Calculated properties

Within TASK on r2SCAN geometries, InGaZnO4 (space group R3m) with 6.25% Sn substitution on the Ga sublattice (7.7×10²⁰ cm⁻³) (layered Ga/Zn ordering, periodically repeated neutral impurities, r2SCAN lattice of the pure host crystal, spin-orbit coupling not included) (remark: not checked against measurements) is found to have a folding-corrected band slope dE/dk at the Fermi surface relative to the undoped band's of 1, a Bloch spectral weight of the unfolded band at the Fermi level EF of 87 %, a Sn contribution to the band at the Fermi level of 7.4 % and a contribution of the replaced host atom to the band at the Fermi surface before doping of 1.1 %.

a free pair of neutral germanium and thallium atoms (unrestricted formalism, lowest electronic state obtained) was studied in scalar-relativistic ωB97M-V (remark: unlike r2SCAN's), where its number of excess majority-spin electrons at a distance of 0.35 Å equals 3 and its number of excess majority-spin electrons at a distance of 2 Å equals 1.

a free pair of neutral sulfur and vanadium atoms (state: lowest found, ratio: interaction energy / unscreened nuclear repulsion energy) was studied in scalar-relativistic r2SCAN (remark: not checked against measurements), where its interatomic screening function at 0.5 Å separation equals 0.0748, its interatomic screening function at 0.6 Å separation equals 0.0533 and its interatomic screening function at 0.7 Å separation equals 0.0390.

Within r2SCAN+rVV10//rev-vdW-DF2, the reaction Ir(acac)(CO)* → Ir(acac)* + CO* on Ir(111) (acac: acetylacetonate) (remark: this method puts whole depositions too far uphill) is found to have a ΔE of reaction with adsorbates at infinite separation of -0.18 eV.

Within rev-vdW-DF2, Al(CH3CH(CH2)CH3)2(dmap) adsorbed on Al-terminated θ-CuAl2(001) (dmap: 1-dimethylamino-2-propoxide) (remark: this method missed its lab check) is found to have an adsorption energy E_ads (negative = bound) of -1.75 eV and a formation energy E_f with respect to solid aluminum and gaseous CH4, H2O, NH3 and H2 of 6.33 eV.

Within harmonic transition-state theory on optB88-vdW//rev-vdW-DF2, OH* → H* + O* on CH3C-precovered Rh(111) (6.0 CH3C/nm²) (in-plane cell area 1.01 nm²) (remark: the same calculation in rev-vdW-DF2 missed its lab check on clean surfaces' barriers) is found to have a decadic logarithm of the forward rate coefficient in s⁻¹ at 200 °C of 4.2, a decadic logarithm of the forward rate coefficient in s⁻¹ at 300 °C of 5.7, a decadic logarithm of the forward rate coefficient in s⁻¹ at 400 °C of 6.8 and a log₁₀(k_−1/s⁻¹), reverse step, per site with θ = 1 for each reacting adsorbate, T = 300 °C of 4.0.

Within ωB97M-V//ωB97X-D3(BJ), rearranged MgH(OH)⁺ → Mg(OH)⁺ + H (gas phase) (remark: not checked against measurements) is found to have a D(0 K) of 3.09 eV.

Within harmonic transition-state theory on RPBE//rev-vdW-DF2, the reaction MoCp(CO)2* → MoCp(CO)* + CO* on Mo(321) (remark: the saddle has no imaginary mode on a rigid slab) is found to have a decadic logarithm of the forward rate coefficient in s⁻¹ at 200 °C of 10.6, a decadic logarithm of the forward rate coefficient in s⁻¹ at 300 °C of 11.0, a decadic logarithm of the forward rate coefficient in s⁻¹ at 400 °C of 11.2 and a log₁₀(k_−1/s⁻¹), reverse step, per site with θ = 1 for each reacting adsorbate, T = 300 °C of 6.1.

a free pair of neutral silicon and technetium atoms (unrestricted formalism, lowest electronic state obtained) was studied in scalar-relativistic MP2 (remark: unlike r2SCAN's), where its number of excess majority-spin electrons at a distance of 1.8 Å equals 1 and its number of excess majority-spin electrons at a distance of 2 Å equals 1.

Within transition-state theory on ωB97M-V//r2SCAN+rVV10, the reaction O-H* + Ru(EtCp)(dmpd) → O-Ru(EtCp)* + Hdmpd (Ru(EtCp)(dmpd) = (2,4-dimethylpentadienyl)(ethylcyclopentadienyl)ruthenium) on β-Si3N4(0001) with 6.0 OH and 6.0 NH per nm² (1.50 nm² cell, gas at 10 Pa) (remark: r2SCAN+rVV10 missed its lab check on sticking probabilities; the slab has a lower form) is found to have an Arrhenius activation energy of the reaction from the adsorbed state at 250 °C of 1.26 eV, a log k (base 10, k in s⁻¹) for the surface reaction from the adsorbed state at 250 °C of 0.5, a decadic logarithm of the reverse reaction rate constant, k in s⁻¹, at 250 °C of 8.3 and a log10 of the reaction probability at 250 °C of -9.5.

A pair made of a F substitutional on O and a F substitutional on O in C-type Y2O3 (energetically preferred configuration in each charge state) was studied in DD-r2SCAN (remark: not checked against measurements), where its Ω_rel at q = 0 equals 5.1 Å^3, its (dE_f/dε_∥)_min over orientations, (001) biaxial strain, tension positive, q = 0 equals -64 meV/%, its largest (most positive or least negative) strain derivative of the formation energy among defect orientations, (001) biaxial tension, q = 0 equals -38 meV/%, its minimum ∂E_form/∂ε over orientations, uniaxial tension along [110] with lateral relaxation, charge state 0 equals -33 meV/% and its highest slope of formation energy vs. tensile strain among defect orientations, uniaxial stress along [110], charge 0 equals -8 meV/%.

a cluster of 3 Pt atoms on the bare GaAs(110) surface (lowest-energy configuration found, surface reaction allowed) was studied in r2SCAN+rVV10 (remark: it reacts with the surface, and a lower structure may well be missing), where its minimum Pt–Pt distance within the cluster equals 2.78 Å, its d_min to surface Ga equals 2.41 Å, its Q_Bader of the cluster equals -1.95 e, its Hirshfeld-partitioned net spin moment on the supported cluster equals 0.0 μB and its cluster–support adhesion energy, E_adh (gas-phase cluster fixed in the adsorbed geometry as reference, positive for binding) equals 12.49 eV.